r²SCAN+rVV10 run on GaN, layered hexagonal, buckling suppressed by constraint, cation-site dopants Mg (4.17%) and Sn (4.17%), relaxed lattice parameters and positions (zero stress), one Ga44Mg2Sn2N48 SQS, no configurational averaging (remark: the same calculation in HSE06 missed its lab check) finished: theoretical band gap (counting any defect levels) = 1.7 eV
DFT (LDA) run on ZnS in the flat-layer P6_3/mmc-type hexagonal structure (planarity imposed), 25% of cation sites occupied by Cd, relaxed lattice parameters and positions (zero stress), one Zn36Cd12S48 SQS, no configurational averaging (remark: the same calculation in HSE06 missed its lab check) finished: theoretical band gap (counting any defect levels) = 1.1 eV